Task: estimate the PET-OMAD-S (machine-learned potential) result for HgZn4SeTe4 (space group Cm) (-0.75% biaxial strain in the (001) plane).
Answer: lowest optical phonon at the zone centre (negative if imaginary) 22.60 cm⁻¹

Q: What does BEEF-vdW give for ordered Mo0.375W0.625 (space group I-4m2) (same cell size and shape as Nb3W5)?
A: The density of states within about 0.2 eV of the Fermi level is 0.541 states/eV per atom.

Q: What does DFT (r2SCAN) give for NaLiZnSnSe4 (space group Pc) (same cell size and shape as NaLiZnGeSe4)?
A: The mean distance to the nearest neighbour is 2.481 Å and the mean distance from the Sn site to its 4 nearest neighbours is 2.526 Å.

Task: estimate the DFT (PBEsol) result for HfMoGe (space group Pnma) ((010) biaxial strain, ε∥ = +1%, ε⊥ = 0).
Answer: lowest optical phonon at the zone centre (negative if imaginary) 79.80 cm⁻¹

Q: What does SG4 give for half-Heusler ZrNiGe ((001) biaxial strain, ε∥ = +3%, ε⊥ = 0) (remark: without LO-TO splitting)?
A: The highest zone-center phonon is 234 cm⁻¹.

Q: What does DFT (r2SCAN) give for BaCaPI (space group R3m)?
A: The density is 3.978 g/cm³, the mean distance to the nearest neighbour is 3.108 Å, the lattice constant a is 4.518 Å, the lattice constant c is 23.76 Å and the mean distance from the I site to its 6 nearest neighbours is 3.561 Å.

Task: estimate the hybrid DFT (HSE06) result for GeBi2SeTe3 (space group R3m) (+3.6% biaxial strain in the (11-20) plane).
Answer: calculated band gap 0.2 eV

Task: estimate the DFT (PBEsol) result for La4Pb3GeO4 (space group I4mm) (on the lattice of La4SnPb3O4) (remark: doubtful).
Answer: density of states within about 0.4 eV of the Fermi level 0.331 states/eV per atom